Computed values

At the r²SCAN level, SrHfP₂O₈ (C2/m, No. 12) shows an electron band mass of 1.63 mₑ.
At the LDA level, MgCd3HgSe5 (R3m) (remark: doubtful: the gap is so narrow that the bands may be crossed or inverted) shows a calculated bandgap energy of 0.1 eV.